DFT results

At the PET-OMat-S (machine-learned potential) level, Ag6ZnSn2 (Immm) shows a shear modulus (Hill average) of 15.49 GPa, a Young's modulus (Hill average) of 43.36 GPa, a Poisson's ratio (Hill average) of 0.400, a longitudinal speed of sound in a polycrystal of 3.247 km/s, a transverse speed of sound in a polycrystal of 1.328 km/s and an elastic Debye temperature of 165.0 K.
According to PET-OMAD-S (machine-learned potential), Ta3Ir2PdGaIn2 (Amm2) has a shear modulus (Hill average) of 80.17 GPa, a Young's modulus (Hill average) of 211.9 GPa, a highest zone-centre vibration of the computed cell of 237.0 cm⁻¹, a Poisson's ratio (Hill average) of 0.321, a longitudinal speed of sound in a polycrystal of 4.508 km/s and a transverse speed of sound in a polycrystal of 2.313 km/s.
According to PET-MAD-S 1.6 (machine-learned potential), Pd4PtRh (C2/m) has a shear modulus (Hill average) of 49.21 GPa, a Young's modulus (Hill average) of 136.2 GPa, a Poisson's ratio (Hill average) of 0.383, a longitudinal speed of sound in a polycrystal of 4.394 km/s, a transverse speed of sound in a polycrystal of 1.911 km/s and an elastic Debye temperature of 261.3 K.
At the MACE-MPA-0 (machine-learned potential) level, Rb4CuAu3O8 (Cm) shows a shear modulus (Hill average) of 13.65 GPa, a Young's modulus (Hill average) of 35.86 GPa, a highest zone-centre vibration of the computed cell of 590.7 cm⁻¹, an energy of mixing from RbCuO2 and RbAuO2 in the Cmcm structure of 2.073 meV/atom, a Poisson's ratio (Hill average) of 0.313 and a longitudinal speed of sound in a polycrystal of 3.110 km/s.
According to DFT (PBEsol), Ga4BAs4Sb (R3m) has a shear modulus (Hill average) of 39.36 GPa, a Young's modulus (Hill average) of 99.38 GPa, an elastic constant C11 of 119.7 GPa, an elastic constant C12 of 45.63 GPa, an elastic constant C13 of 36.11 GPa and an elastic constant C33 of 154.0 GPa.
According to MACE-MPA-0 (machine-learned potential), FePt4Pd (P4/mmm) has a shear modulus (Hill average) of 74.10 GPa, a Young's modulus (Hill average) of 200.7 GPa, an elastic constant C11 of 371.7 GPa, an elastic constant C12 of 126.3 GPa, an elastic constant C13 of 191.4 GPa and an elastic constant C33 of 308.1 GPa.
According to PET-OMAD-S+D3(BJ) (machine-learned potential), BeZnTe2 (I-42d) has a shear modulus (Hill average) of 32.50 GPa, a Young's modulus (Hill average) of 82.41 GPa, an elastic constant C11 of 88.93 GPa, an elastic constant C12 of 45.37 GPa, an elastic constant C13 of 44.45 GPa and an elastic constant C33 of 85.95 GPa.
According to PET-OMat-S (machine-learned potential), InPtTa (F-43m) has a shear modulus (Hill average) of 55.82 GPa, a Young's modulus (Hill average) of 149.6 GPa, an elastic constant C11 of 219.3 GPa, an elastic constant C12 of 124.7 GPa, an elastic constant C44 of 62.31 GPa and a Poisson's ratio (Hill average) of 0.340.
At the MACE-MPA-0 (machine-learned potential) level, K3InBr4 (I4/mmm) shows a shear modulus (Hill average) of 6.73 GPa, a Young's modulus (Hill average) of 17.63 GPa, an elastic constant C11 of 32.21 GPa, an elastic constant C12 of 7.46 GPa, an elastic constant C13 of 6.99 GPa and an elastic constant C33 of 31.23 GPa.
According to PET-OMat-S (machine-learned potential), Co6Ir (P-6m2) has a shear modulus (Hill average) of 102.8 GPa, a Young's modulus (Hill average) of 260.8 GPa, an elastic constant C11 of 350.4 GPa, an elastic constant C12 of 131.3 GPa, an elastic constant C13 of 96.80 GPa and an elastic constant C33 of 341.9 GPa.
At the PET-OMAD-S (machine-learned potential) level, Hg3Pb3SeS5 (Cm) shows a shear modulus (Hill average) of 7.58 GPa, a Young's modulus (Hill average) of 21.24 GPa, a highest zone-centre vibration of the computed cell of 283.1 cm⁻¹, a Poisson's ratio (Hill average) of 0.400, a longitudinal speed of sound in a polycrystal of 2.465 km/s and a transverse speed of sound in a polycrystal of 1.005 km/s.
At the PET-MAD-S 1.6 (machine-learned potential) level, Ti2Pt (I4/mmm) shows a shear modulus (Hill average) of 62.21 GPa, a Young's modulus (Hill average) of 163.2 GPa, an elastic constant C11 of 201.2 GPa, an elastic constant C12 of 144.4 GPa, an elastic constant C13 of 102.0 GPa and an elastic constant C33 of 203.6 GPa.
According to DFT (PBEsol), Ba4AlInSn2As2 (Pm) has a shear modulus (Hill average) of 14.17 GPa, a Young's modulus (Hill average) of 35.73 GPa, a highest zone-centre vibration of the computed cell of 363.9 cm⁻¹, an energy of mixing from Ba2AlSnAs and Ba2InSnAs in the P21/m structure of 2.466 meV/atom, a Poisson's ratio (Hill average) of 0.261 and a longitudinal speed of sound in a polycrystal of 2.953 km/s.
According to PET-OMat-S (machine-learned potential), Co4MoNb3Si4 (Pm) has a shear modulus (Hill average) of 118.6 GPa, a Young's modulus (Hill average) of 300.8 GPa, a highest zone-centre vibration of the computed cell of 439.6 cm⁻¹, an energy of mixing from NbCoSi and MoCoSi in the Pnma structure of -4.204 meV/atom, a Poisson's ratio (Hill average) of 0.268 and a longitudinal speed of sound in a polycrystal of 7.043 km/s.
According to PET-MAD-S 1.6 (machine-learned potential), AgCu2LiBa4As4 (Cm) has a shear modulus (Hill average) of 18.49 GPa, a Young's modulus (Hill average) of 47.53 GPa, a highest zone-centre vibration of the computed cell of 546.3 cm⁻¹, an energy of mixing from Ba2LiCuAs2 and Ba2CuAgAs2 in the Amm2 structure of -9.767 meV/atom, a Poisson's ratio (Hill average) of 0.285 and a longitudinal speed of sound in a polycrystal of 3.522 km/s.
At the PET-MAD-S 1.6+D3(BJ) (machine-learned potential) level, Tl3Cs2IBr4 (Cm) shows a shear modulus (Hill average) of 3.55 GPa, a Young's modulus (Hill average) of 9.81 GPa, a highest zone-centre vibration of the computed cell of 100.1 cm⁻¹, an energy of mixing from Cs2Tl3I5 and Cs2Tl3Br5 in the C2/m structure of 3.468 meV/atom, a Poisson's ratio (Hill average) of 0.381 and a longitudinal speed of sound in a polycrystal of 1.873 km/s.